DFT results

Compound, Theory, Energy from the start [eV]
"Si: the Si(001) surface with 1 B, 1 Cl and 4 H added, structure 9fb676", PBEsol, -3.40
"HfO2: the (−111) surface of monoclinic HfO2 with 1 N, 1 O and 2 H added, structure 5c33ff", PBEsol, -4.51